First-principles data

According to PBE, rubidium aluminate [Fd-3m] has a theoretical direct band gap of 3.365 eV.
According to revPBE, BeLiAs [P4/nmm] (+0.75% biaxial strain in the (110) plane) has a theoretical direct band gap of 1.518 eV.
According to WC, SnHfO₄ [Pnc2] has a theoretical direct band gap of 3.018 eV.
According to HSE06@PBE, BiAgSeCl₂ [Cmcm] (on the lattice of AgBiSCl2) has a theoretical direct band gap of 2.263 eV.
At the PBE0@PBE level, ordered In₁.₅Ga₀.₅O₃ [R3] (+3% biaxial strain in the (0001) plane, other dimensions held) shows a theoretical direct band gap of 2.951 eV.
According to PW91, ordered Sn₀.₄Si₀.₆C [Cm] has a theoretical direct band gap of 1.682 eV.
According to HSE06@PBE, K2NiF4-type barium orthoplumbate (+3.6% shear strain between [001] and [110]) has a theoretical direct band gap of 2.828 eV.
At the PBE+D3(BJ) level, CsCNS [Pnma] (+0.5% biaxial strain in the (001) plane) shows a theoretical direct band gap of 4.254 eV.
At the PBE0@PBE level, defect chalcopyrite mercury gallium selenide (+2% biaxial strain in the (001) plane) shows a theoretical direct band gap of 2.388 eV. Experimentally, unstrained HgGa2Se4 (thiogallate, I-4) has a smallest direct gap of 1.95 eV (300 K, optical).
At the MS2 level, MoWSe₂Te₂ [P3m1] (+2% biaxial strain in the (0001) plane, other dimensions held) shows a theoretical direct band gap of 0.949 eV.
According to GW (G0W0 from PBE), 6H-silicon carbide [P6₃mc] has a theoretical direct band gap of 4.064 eV. When SiC (3C, F-43m) is measured, the smallest direct gap is 5.8 eV (X5v-X1c critical point transition, assigned with band calculation, reflectivity).
At the PBEsol level, Sr₃O₂Se [I4/mmm] (on the lattice of Ba3O2Se) shows a theoretical direct band gap of 1.944 eV.